{"compound": "TiO2", "system": "(101) film, about 10 Å thick", "method": "PBE", "computed energy gap [eV]": 2.15}
{"compound": "HfZr2TaS8", "system": "neutral vacancy on the sulfur sublattice (site 2 of 4) in a sheet, cell size N_atoms = 24", "method": "PBEsol", "thickness between the outermost atoms [Å]": 3.175, "average outward movement of the atoms coordinating the defect site [Å]": 0.363, "greatest distance moved by any host atom [Å]": 0.436}
{"compound": "Ag2Sb2TeSe3", "space_group": "I4/mmm", "method": "LDA", "density of electronic states g(E) within roughly 0.4 eV on either side of the Fermi level [states/eV per atom]": 0.414}
{"compound": "hcp In", "system": "substitutional mercury, on 1 of 36 sublattice sites", "method": "PBE", "density of electronic states g(E) within roughly 0.4 eV on either side of the Fermi level [states/eV per atom]": 0.499}
{"compound": "InGaO3", "space_group": "R-3", "system": "(0001) face, 14.1 Å thick", "method": "PBE0@PBE", "IP [eV]": 7.85}
{"compound": "Ta2WMo2", "space_group": "I4mm", "method": "PBEsol", "a-axis lattice constant [Å]": 3.183, "c lattice constant [Å]": 15.99}
{"compound": "BN", "space_group": "F-43m", "system": "(1 1 0) face, 6.4 Å thick", "lab value": "bulk BN (cubic, F-43m): band gap = 6.4 eV", "method": "PBE0@PBE", "computed energy gap [eV]": 4.43}
{"compound": "Al", "space_group": "Fm-3m", "system": "(111) surface, 4.7 Å film", "lab value": "Al (Fm-3m): mean surface energy = 0.98 J/m²", "method": "EAM (force field)", "surface energy σ [J/m²]": 0.89}
{"compound": "SnGeS2Se2", "space_group": "Pm", "system": "sheet, 2 layers", "method": "r²SCAN+rVV10", "remark": "doubtful", "electron affinity [eV]": 5.52}
{"compound": "HfCoPt6", "space_group": "P4/mmm", "system": "cobalt-site nickel, on 1 of 4 sublattice sites", "method": "PBEsol", "a-axis lattice constant [Å]": 3.918, "c lattice constant [Å]": 7.807, "mean dopant–neighbour distance over the 12 closest atoms [Å]": 2.742, "per-atom volume change ΔV/V_0 [%]": -0.112}
{"compound": "NaHS", "system": "thin (100)-oriented layer, slab thickness of about 11 Å, indexed in the ordered cell, Na atoms nearest the surface replaced with Ag", "method": "LDA+SOC", "IP [eV]": 5.87}
{"compound": "ordered W0.5Mo0.5S2", "space_group": "P-6m2", "system": "molybdenum-site iron, on 1 of 4 sublattice sites", "method": "PBE+D3(BJ)", "a-axis lattice constant [Å]": 3.150, "c lattice constant [Å]": 12.05, "mean dopant–neighbour distance over the 6 closest atoms [Å]": 2.325, "per-atom volume change ΔV/V_0 [%]": -0.532}
{"compound": "MgSiO3 ilmenite", "system": "(0001) face, 4.6 Å thick", "lab value": "bulk MgSiO3 (enstatite, Pbca): band gap = 8.8 eV (300 K, normal-incidence specular reflectance)", "method": "r²SCAN", "computed direct band gap [eV]": 3.917}
{"compound": "CoNiAs2", "space_group": "Pnnm", "system": "(001) surface, 3.6 Å film", "method": "PBE", "work function φ [eV]": 4.85}
{"compound": "β-Sn", "space_group": "I41/amd", "system": "(100) surface, 14.5 Å film", "lab value": "Sn (I41/amd): mean surface energy = 0.685 J/m² (at the melting point)", "method": "WC", "remark": "doubtful: it includes the strain energy of another functional's geometry", "surface energy σ [J/m²]": 0.52}
{"compound": "K2PtF6", "space_group": "P-3m1", "system": "fluorine-site oxygen, x_O = 16.7%", "method": "PBEsol", "remark": "doubtful", "a-axis lattice constant [Å]": 5.733, "c lattice constant [Å]": 4.576, "d_avg (doped site to nearest atom) [Å]": 1.845, "per-atom volume change ΔV/V_0 [%]": 1.405}
{"compound": "ferroelectric NaNO2", "system": "nitrogen-site carbon, x_C = 12.5%", "method": "r²SCAN", "net spin magnetization integrated over the cell [μB]": 1, "maximum local spin moment [μB]": 0.297}
{"compound": "Ga2NP", "space_group": "P3m1", "system": "(11-20) surface, 3.5 Å film", "method": "r²SCAN+D4", "surface energy σ [J/m²]": 0.51}
{"compound": "BiSbI6", "space_group": "R3", "method": "PBE+D3(BJ)", "⟨ε_∞⟩": 7.177, "directionally averaged long-wavelength refractive index": 2.679, "birefringence Δn (n_e − n_o)": -0.294}
{"compound": "Ge2CO2", "space_group": "I-4m2", "method": "PBE+D3(BJ)", "softest optical mode frequency at q = 0 (negative if unstable) [1/cm]": 167.6}
{"compound": "MgCdZnO3", "space_group": "P3m1", "system": "zinc-site copper, on 1 of 4 sublattice sites", "method": "PBE", "a-axis lattice constant [Å]": 3.130, "c lattice constant [Å]": 7.805, "mean dopant–neighbour distance over the 6 closest atoms [Å]": 2.202, "per-atom volume change ΔV/V_0 [%]": 0.466}
{"compound": "ordered Bi2S1.5Se1.5", "space_group": "Pm", "system": "freestanding sheet, 2 layers thick", "method": "LDA", "remark": "doubtful", "IP [eV]": 5.57}
{"compound": "SnPtS2Se2", "space_group": "Pm", "system": "freestanding sheet, 1-layer", "method": "LDA", "computed direct band gap [eV]": 1.283}
{"compound": "PbCdTe2", "space_group": "R-3m", "system": "(11-20) face, 6.7 Å thick", "method": "PBE", "surface energy σ [J/m²]": 0.33}